Computed values

With r²SCAN, we obtain for the (100) face of tetragonal Sc-Pd-Ag compound Sc$_2$Pd$_2$Ag [No. 127] (14.7 Å film) a surface energy of 1.48 J/m2.
With HSE, we obtain for antimony replacing silicon (SbSi) in monoclinic lanthanum gold zinc silicide (LaAuZn$_2$Si) [No. 5] (1 in 5) (remark: doubtful: it includes the strain energy of another functional's geometry) a substitution energy of -0.32 eV.
With DFT-LDA, we obtain for the (010) face of orthorhombic indium aluminum arsenide (InAl$_2$As$_3$) [No. 31] (12.4 Å film) (remark: doubtful: it includes the strain energy of another functional's geometry) a surface energy of 0.68 J/m2.
Calculations on the (110) face of tetragonal Y-Pt-Au compound Y$_5$PtAu$_4$ [No. 123] (7.5 Å film) with GGA-PBEsol yield a density of states within about 0.2 eV of the Fermi level of 0.835 states/eV per atom.
Calculations on the (100) surface of HfVGe [P4/nmm] (14.6 Å film) with r²SCAN+SOC (remark: doubtful: it includes the strain energy of another functional's geometry) yield a surface energy of 2.59 J/m2.
Calculations on a neutral phosphorus monovacancy (VP) (site 2 of 6) in rhombohedral GaAl$_6$P$_6$As [No. 160] (42-atom cell, from the pure elements) with SOGGA yield a formation energy of 3.44 eV.
Calculations on the (001) face of monoclinic titanium vanadium nitride (Ti$_3$V$_2$N$_4$) [No. 12] (6.2 Å film) with r²SCAN+D3(BJ)-ATM yield a work function of 3.81 eV.
With r²SCAN, we obtain for a neutral H interstitial in Cd2SeTe [P3m1] (36-atom cell) a largest shift of a host atom of 1.014 Å.
Calculations on the (100) surface of CaMnFeGe2 [I-4m2] (5.8 Å film) with HSE (remark: doubtful) yield a work function of 3.63 eV.
With PET-OMAD-S (machine-learned potential), we obtain for orthorhombic zirconium ruthenium platinum silicide (Zr$_6$Ru$_2$PtSi$_6$) [No. 71] a volume of 16.5 Å³/atom.
Calculations on the (11-20) surface of Ti2Ni3Si4 [P-3m1] (7.6 Å film) with r²SCAN yield a density of states within about 0.2 eV of the Fermi level of 0.524 states/eV per atom.
With r²SCAN+SOC, we obtain for W substituting for Nb (site 4 of 4) in Ta2Nb4C3 [Cm] (1 in 12) a density of states within about 0.4 eV of the Fermi level of 0.321 states/eV per atom.
Calculations on the (100) face of tetragonal Cd$_4$AsSe$_2$I [No. 121] (9.3 Å film) with HSE yield an ionization potential of 5.49 eV.
With HSEsol, we obtain for the (110) face of cubic ordered RuGe$_{0.5}$Si$_{0.5}$ [No. 225] (4.2 Å film) (remark: doubtful: it includes the strain energy of another functional's geometry) a surface energy of 2.07 J/m2.
With r²SCAN, we obtain for cadmium replacing bismuth (CdBi) in a sheet of ordered BiSbS$_{1.5}$Te$_{1.5}$ (1 in 4) a computed widest gap near the Fermi level of 0.932 eV and a computed gap between filled and empty levels of 0.000 eV.
With GGA-PBEsol, we obtain for F substituting for O (next to 3 Cd and 1 Cu) in CuCdZn2O4 [P3m1] (6.25% F) a density of states within about 0.4 eV of the Fermi level of 0.351 states/eV per atom, a net spin moment of the cell of 0.000 μB and a largest spin moment on one atom of 0.002 μB.